Compound	Space group	Case	Method	Remark	Result
the aqueous cleavage of the Si-O bond of Si(NH2)(OH)2-OSiH3 (a cluster model of silicon oxynitride) by acid hydrolysis with H3O⁺	-	3 further explicit waters, etchant at 1 mol/L, associative path	ωB97M-V/SMD//B3LYP-D4	this method missed its lab check	G(TS4) − G(separated reactants) for Si-O cleavage at 25 °C 22.6 kJ mol⁻¹; relative free energy of the product complex (PC) at 25 °C, with the sum of the isolated reactants set to zero 11.9 kJ mol⁻¹
cubic ZrN	Fm-3m, #225	dissolved Si, rich limits set by the pure elements or spontaneous vacancies, ignoring other compounds	optB86b-vdW on r2SCAN geometries	the same calculation in r2SCAN missed its lab check	Zr-rich equilibrium activation enthalpy of diffusion via V_Zr, with its most stable site as the zero of energy 8.58 eV; activation energy for N-vacancy-mediated diffusion at equilibrium under Zr-rich conditions, referenced to the most stable site 3.22 eV; activation energy for Zr-vacancy-mediated diffusion at equilibrium under N-rich conditions, referenced to the most stable site 3.63 eV; N-rich equilibrium activation enthalpy of diffusion via V_N, with its most stable site as the zero of energy 9.54 eV
an N vacancy near the interface of Si4O5N2 on Si(001)	-	3.7 Å into the amorphous Si4O5N2 from interface 2, at a site bonded to 3 Si	HSE06	one site in one model	total spin magnetic moment (q = 0) 1 μB; shortest Si···Si separation across the vacancy, charge state 0 2.53 Å; maximum on-site spin moment from Hirshfeld partitioning, on Si, charge state 0 0.32 μB
otherwise clean pseudomorphic Si0.5Ge0.5(001)-2×1 on Si (−2.0% in-plane strain)	-	reaction SiH2Cl* → SiH2* + Cl* (decomposition of an adsorbed fragment; the group's Cl moves to a surface Si atom that is three or more bonds from its site, and its Si atom bonds to a surface Ge atom that is two bonds from its site) at the two atoms of one dimer (Si-SiH2Cl and Si-Cl), 2.36 nm² cell	r2SCAN+rVV10	a state with two lone dangling bonds may have a lower, spin-polarized form; one random arrangement of the alloy; the reference surface relaxed to a lower form	zero-point energy correction to the reaction energy 0.00 eV